## MoO2Cl on the (321) surface of molybdenum
optB88-vdW//rev-vdW-DF2 results
remark: the same calculation in rev-vdW-DF2 missed its lab check on binding energies
harmonic free energy of adsorption at 10 Pa (200 °C): -5.11 eV
harmonic free energy of adsorption at 10 Pa (300 °C): -4.80 eV
harmonic free energy of adsorption at 10 Pa (400 °C): -4.51 eV

## N2H4 adsorbed on Ru(10-15)
rev-vdW-DF2 results
remark: this method missed its lab check on binding energies
harmonic free energy of adsorption at 10 Pa (200 °C): -0.78 eV
harmonic free energy of adsorption at 10 Pa (300 °C): -0.52 eV
harmonic free energy of adsorption at 10 Pa (400 °C): -0.27 eV

## AlCpCl2 adsorbed on Al/Ni-terminated NiAl(110)
optB88-vdW//rev-vdW-DF2 results
remark: the same calculation in rev-vdW-DF2 missed its lab check on binding energies
harmonic free energy of adsorption at 10 Pa (200 °C): -0.47 eV
harmonic free energy of adsorption at 10 Pa (300 °C): -0.20 eV
harmonic free energy of adsorption at 10 Pa (400 °C): 0.06 eV

## AlBr3 on the Al/Sc-terminated (111) surface of Al3Sc
RPBE//rev-vdW-DF2 results
remark: the same calculation in rev-vdW-DF2 missed its lab check on binding energies
harmonic free energy of adsorption at 10 Pa (200 °C): 0.20 eV
harmonic free energy of adsorption at 10 Pa (300 °C): 0.45 eV
harmonic free energy of adsorption at 10 Pa (400 °C): 0.70 eV